rev-vdW-DF2 predicts that the reaction SiH3CH3* → CH3* + SiH3* on Ru/Si-terminated CsCl-type RuSi(110) precovered with 6.2 CO per nm² (slab cell with a surface area of 0.97 nm²) (remark: the surface itself rearranges) has a dTS(C-Si), breaking bond of 2.27 Å, a ν_imag of the transition state (magnitude, slab frozen) of 178 cm⁻¹, a Bader charge on the adsorbate in the transition state (net) of -0.09 e and a ZPE(TS) − ZPE(reactant state) of -0.04 eV.